Simulation summary

Q: What does PET-OMat-S (machine-learned potential) give for W6Cu7 (R-3m)?
A: The E_f is 0.27 eV atom⁻¹.

Task: estimate the DFT-LDA result for K2SiBr6 (I4/m).
Answer: E_f -1.48 eV atom⁻¹